Calculated properties

| Compound | Case | Method | Remark | Result |
|---|---|---|---|---|
| bare Cu(100) | ordered monolayer of the amine C10H6F17N (R-NH2 → RNH2*, R = 1H,1H,2H,2H-perfluorodecyl), 2.25 molecules per nm², 1 per cell | optB88-vdW on rev-vdW-DF2 geometries | this kind of calculation missed its lab check; such changes were mostly too negative; noisy by about 0.05 eV | work function change upon coating -0.98 eV |
| clean wurtzite ZnO(101̄0) slab | ordered monolayer of the thiol C2H6S (R-SH → RS* + H*, R = ethyl, H* on a surface anion), molecules packed at 4.47 per nm², 3 to a cell | optB88-vdW on rev-vdW-DF2 geometries | this kind of calculation missed its lab check; such changes were mostly too negative | WF shift vs. uncoated substrate (flat-band vacuum-level step) -0.83 eV |
| unpassivated (110) face of rutile-structured TiO₂ | ordered monolayer of the carboxylic acid C8H8O2 (R-COOH → RCOO* + H*, R = benzyl, H* on a surface anion), molecules packed at 3.49 per nm², 2 to a cell | rev-vdW-DF2 | this kind of calculation missed its lab check; sensitive to the slab's thickness; such changes were mostly too negative | WF shift vs. uncoated substrate (flat-band vacuum-level step) -1.01 eV |
| clean α-Al₂O₃(0001) surface | ordered monolayer of the thiol C7H8S (R-SH → RS* + H*, R = benzyl, H* on a surface anion), molecules packed at 2.56 per nm², 1 to a cell | optB88-vdW on rev-vdW-DF2 geometries | this kind of calculation missed its lab check; such changes were mostly too negative | WF shift vs. uncoated substrate (flat-band vacuum-level step) -0.94 eV |
| bare WC(0001), ending in W | ordered monolayer of the carboxylic acid C5H10O2 (R-COOH → RCOO* + ½ H2, R = butyl), molecules packed at 4.55 per nm², 1 to a cell | BEEF-vdW on rev-vdW-DF2 geometries | this kind of calculation missed its lab check; such changes were mostly too negative; a carboxylate has bent over, and binds through its carbon too | work function change upon coating -0.60 eV |
| clean (001) surface of monoclinic ZrO₂ | ordered monolayer of the sulfonic acid C6H6O3S (R-SO3H → RSO3* + H*, R = phenyl, H* on a surface anion), molecules packed at 3.73 per nm², 1 to a cell | r2SCAN+rVV10 on rev-vdW-DF2 geometries | this kind of calculation missed its lab check; such changes were mostly too negative; the surface may rebuild to a lower form; includes a rearrangement of the surface | WF shift vs. uncoated substrate (flat-band vacuum-level step) -2.06 eV |
| adsorbate-free RuAl(110) | ordered monolayer of the alkyne C10H18 (R-C≡CH → RCC* + ½ H2, R = octyl), molecules packed at 3.99 per nm², 1 to a cell | BEEF-vdW on rev-vdW-DF2 geometries | this kind of calculation missed its lab check; r2SCAN+rVV10's magnetism here may be an artefact; such changes were mostly too negative | work function change upon coating -0.65 eV |
| pristine Au(111) | ordered monolayer of the phosphonic acid C11H25O4P (R-PO(OH)2 → RPO3H* + ½ H2, R = 11-hydroxyundecyl), molecules packed at 4.58 per nm², 1 to a cell | rev-vdW-DF2 | this kind of calculation missed its lab check; such changes were mostly too negative; without the herringbone reconstruction | work function change upon coating -0.92 eV |